First-principles data

When CaLa3Zn2 (space group #26) is calculated with r2SCAN, the mean atoms-in-molecules (AIM) basin volume for Ca is 17.3 Å³, the mean atoms-in-molecules (AIM) basin volume for La is 29.6 Å³ and the mean atoms-in-molecules (AIM) basin volume for Zn is 36.3 Å³.